First-principles data

According to r2SCAN, a dilute Fe solute in Cu3SbSe4 (space group I-42m) (remark: it replaces Sb; with a chemical potential of -0.5 eV for the replaced atom) has a heat of solution ΔH_sol from the pure element of -0.89 eV.